Calculated properties

We ran r2SCAN+U+rVV10 on MnBr2 (Pbcn) and found that its mass density is 4.58 g cm⁻³ and its energy relative to competing phases is 42 meV per atom. As measured, MnBr2 (CdI2 type, P-3m1) has a density of 4.385 g/cm³ (298 K, pycnometry in toluene).

When H2Ta (Fm-3m) is calculated with r²SCAN, the mass density is 13.24 g cm⁻³, the energy of cohesion is 4.32 eV/atom and the total DOS at the Fermi energy is 0.34 per eV per atom.

We ran r²SCAN on Co3Se2 (C2) and found that its mass density is 6.84 g cm⁻³, its energy of cohesion is 3.83 eV/atom and its total DOS at the Fermi energy is 0.365 per eV per atom.

We ran r²SCAN on CsSe3Ta (P6_3mc) and found that its mass density is 5.79 g cm⁻³, its energy relative to competing phases is 6 meV per atom and its energy of cohesion is 4.42 eV/atom.

We ran r2SCAN+rVV10 on ClCuSeTe (P2_1/c) and found that its mass density is 5.08 g cm⁻³, its energy relative to competing phases is -23 meV per atom and its energy of cohesion is 3.06 eV/atom.

We ran r2SCAN+rVV10 on cubic Cl6K2Te and found that its mass density is 2.75 g cm⁻³, its energy relative to competing phases is 15 meV per atom and its energy of cohesion is 2.87 eV/atom. Experimentally, Cl6K2Te (phase not stated) has a density of 2.68 g/cm³.

We ran r²SCAN on hexagonal FSY and found that its mass density is 3.92 g cm⁻³, its energy relative to competing phases is 40 meV per atom and its energy of cohesion is 5.96 eV/atom. In experiments on FSY (P63/mmc), the density is 3.97 g/cm³ (hexagonal β, X-ray density).

We ran r²SCAN on IrO4Rh (I4_1md) and found that its mass density is 9.47 g cm⁻³, its energy of cohesion is 4.96 eV/atom and its total DOS at the Fermi energy is 0.508 per eV per atom.